DFT-PBEsol run on ordered Rb0.5Cs0.5ZnP (space group P-3m1, no. 164) finished: E_form = -0.42 eV/atom
OFR2 run on CaNiSn (space group P4/nmm, no. 129) finished: E_form = -0.49 eV/atom
DFT-r2SCAN run on MgHfAu4Zn2 (space group P4/mmm, no. 123) finished: E_form = -0.42 eV/atom
DFT-PBEsol run on Sr2CaPbTe4 (space group P2/m, no. 10) finished: E_form = -1.36 eV/atom
DFT (LDA) run on TlInMo2O8 (space group P-3m1) finished: E_form = -2.08 eV/atom
rSCAN run on A15 Mo3Sn (space group Pm-3n) (remark: doubtful: it includes the strain energy of another functional's geometry) finished: E_form = 0.04 eV/atom
PET-OMat-S (machine-learned potential) run on CaCo2Si2 (space group I4/mmm, no. 139) finished: E_form = -0.62 eV/atom
r²SCAN+rVV10 run on Ca2Bi2O7 (space group P-1) finished: E_form = -1.77 eV/atom